Calculated properties

| Crystal | Symmetry | Case | Theory | Result |
|---|---|---|---|---|
| ThSO7Te | P21/c | - | r2SCAN+rVV10 | shear modulus 33.9 GPa; Young's modulus 84.9 GPa; Poisson ratio 0.25; density 6.12 g/cm³; hydrostatic bulk modulus 53.4 GPa; universal anisotropy index 0.85 |
| ScY4Te5 | I4/mmm | - | r2SCAN+rVV10 | states at Fermi level with spin-orbit coupling 0.46 per eV per atom |
| CaGaTeO6 | P-31c | - | r2SCAN | mean Bader basin volume (Ca) 12.1 Å³; mean Bader basin volume (Ga) 7.0 Å³; mean Bader basin volume (Te) 8.4 Å³; mean Bader basin volume (O) 14.5 Å³ |
| SnCuGdSe3 | Cmcm | 155Gd Mössbauer spectrum | r2SCAN | isomer shift against a source in SmPd3 (Gd) 0.56 mm/s; quadrupole coupling (Gd) -1.07 mm/s; field gradient Vzz (Gd) -2.44 ×10²¹ V/m²; field gradient's asymmetry (Gd) 0.75 |
| SnGaIr2Ba | P4/nmm | - | r2SCAN | states at Fermi level with spin-orbit coupling 0.41 per eV per atom |
| Cr3Mg3O8 | R-3m | - | r2SCAN+U | calculated band gap 0.00 eV |
| ordered Hf0.5Ti0.5In | P4/mmm | - | r2SCAN | calculated band gap 0.00 eV |
| GdPS | Pnma | - | r2SCAN | calculated band gap 0.63 eV |
| Sn2Ru2BaB | P4/mmm | - | r2SCAN | states at the Fermi level 0.33 per eV per atom |
| CrTiO4H | Pmc21 | - | HSE06 | calculated band gap 3.52 eV |
| TiV5Mo6 | Immm | - | r2SCAN | energy of formation -0.10 eV/atom |
| IrKCl4 | C2/c | - | r2SCAN+rVV10 shifted to the HSE06 gap | onset of direct absorption at 1 per μm 3.66 eV; calculated onset above band gap 0.09 eV; onset of direct absorption at 10 per μm 3.86 eV; direct absorption at 589 nm 0.00 per μm; efficiency of an ideal solar cell 0.5 μm thick by direct absorption 0.6 % |
| GaPt2Ca2 | Immm | - | r2SCAN | energy of formation -1.03 eV/atom |
| Zn3LiF8 | Cm | - | r2SCAN | electrons per atom (filled shells, Zn 3d) 9.8; band centre from the Fermi level (filled shells, Zn 3d) -3.70 eV; electrons per atom (filled shells, F 2p) 5.7; band centre from the Fermi level (filled shells, F 2p) -2.37 eV |
| LaSbS3 | P21/c | - | r2SCAN+rVV10 | quadrupole coupling size (Sb) 350 MHz; highest NQR line (Sb) 104 MHz |
| Sn4AuPt3Sr2 | P-4m2 | - | r2SCAN | energy of formation -0.79 eV/atom |
| SnIn5La6 | Cmmm | - | r2SCAN | calculated band gap with spin-orbit coupling 0.00 eV |
| Pd5HfP | P4/mmm | - | r2SCAN | energy of formation -0.75 eV/atom |
| NiYBaO4 | I4mm | - | r2SCAN+U | permittivity at 633 nm (ε1) 2.7; permittivity at 633 nm (ε2) 2.0 |
| Ga2InSr8 | C2/m | - | r2SCAN | elastic constant (C44) 16.8 GPa; elastic constant (C55) 6.9 GPa; elastic constant (C66) 17.0 GPa; elastic constant (C15) -3.5 GPa; elastic constant (C25) -0.5 GPa; elastic constant (C35) -1.1 GPa |
| CsHgNiCl6 | C2 | - | r2SCAN+U+rVV10 | largest spin moment within a sphere 1.62 μB |
| AgAl11O17 | Ama2 | - | r2SCAN | elastic constant (C11) 272 GPa; elastic constant (C12) 69.0 GPa; elastic constant (C13) 68.6 GPa; elastic constant (C22) 342 GPa; elastic constant (C23) 133 GPa; elastic constant (C33) 343 GPa |
| Ga2CuRbCl8 | P-3 | - | HSE06 | calculated least direct gap 3.65 eV; calculated band gap with spin-orbit coupling 3.61 eV |
| CuV2O6 | P-1 | - | r2SCAN shifted to the HSE06 gap | refractive index at long wavelengths 2.18; electronic permittivity 4.74; refractive index at 589 nm 2.26; birefringence at long wavelengths 0.253; birefringence at 589 nm 0.283; Abbe number 20 |